* α-cristobalite SiO2(101) surface with 4.9 single silanol groups per nm², surface O atom (bonded to Si, and to Hf of the adsorbate; 0.2 Å above the adsorbate-free surface's top heavy atom) beside the adsorbed product of the step O-H* + Hf(MeCp)2Me(OMe) → O-Hf(MeCp)2(OMe)* + CH4, coverage 0.61 per nm²: r²SCAN on r²SCAN+rVV10 geometries (remark: the product may have lower forms) Q_Bader of O (ground state) -1.46 e, O Bader charge (core-hole state, incl. hole charge) -0.84 e
* amorphous InGaZnO4 quenched at 270 K/ps, 24 Zn atoms, defect-free, quenched sample 3: r2SCAN meta-GGA (remark: not checked against measurements; a learned potential made the glass) initial-state Zn 1s core-level shift (CLS) from the mean binding energy of all Zn sites, averaged over the 18 with 4 O nearest neighbours 0.04 eV, initial-state Zn 1s core-level shift (CLS) from the mean binding energy of all Zn sites, averaged over the 5 with 5 O nearest neighbours -0.20 eV
* t-HfO2, C-for-Hf substitution (CHf): r2SCAN meta-GGA (remark: this charge state isn't settled) nearest-neighbour C–O distance, charge state +4 1.27 Å, displacement of C from the lattice site in charge state +4 1.31 Å, nearest-neighbour C–O distance, charge state +3 1.27 Å, displacement of C from the lattice site in charge state +3 1.33 Å, nearest-neighbour C–O distance, charge state 0 1.27 Å, displacement of C from the lattice site in charge state 0 1.33 Å
* bare Ru(0001), HfCl4 adsorbed, 1.01 nm² cell: transition-state theory on r²SCAN+rVV10 molecular desorption activation energy from the local Arrhenius slope at 250 °C 2.80 eV, log10(ν_des / s⁻¹) for desorption of the intact molecule at 250 °C 17.1, 150 °C rate constant for desorption as the intact molecule, as log10(k/s⁻¹) -16.3, 250 °C rate constant for desorption as the intact molecule, as log10(k/s⁻¹) -9.9, 350 °C rate constant for desorption as the intact molecule, as log10(k/s⁻¹) -5.6, 450 °C rate constant for desorption as the intact molecule, as log10(k/s⁻¹) -2.5